crystal, system, functional, remark, result
CH2C(C)C(C)CO on the (0001) surface of ruthenium, -, optB88-vdW//rev-vdW-DF2, the same calculation in rev-vdW-DF2 missed its lab check, "reaction energy to form it from the gases CH4, H2O and H2 7.13 eV"
atomic H adsorbed on Mo(110) precovered with 1.8 CH2CHCHCH2 per nm², 1.12 nm² cell, optB88-vdW//rev-vdW-DF2, the same calculation in rev-vdW-DF2 missed its lab check on clean surfaces, formation energy referenced to gas-phase H2 -0.76 eV; change in E_ads with respect to the pristine surface (positive = less strongly bound) -0.08 eV
a-InGaZnO4 (cooled at 270 K/ps) with interstitial Cl, "at a site where it rests at charge -1 as a chloride ion, with Cl bonded to Zn at 2.38 Å, Zn at 2.41 Å, In at 2.67 Å, Fermi level at the conduction band minimum, against ½Cl2", HSE06 (relaxed in HSE06), a learned potential made the glass; not checked against measurements; one site in one model; includes a lasting rearrangement of the glass, energy required to form the defect in charge state -1 -0.90 eV
RhCp(CO) adsorbed on Rh(211), -, rev-vdW-DF2, "this method missed its lab check; some starts fell apart, so it may be short-lived", "ΔE_f [Rh(s), CH4(g), H2O(g), H2(g) reference] 4.49 eV"